defect chalcopyrite HgGa₂Te₄ (110) by r²SCAN+rVV10 (remark: may be polar) => γ_surf 0.5 J/m^2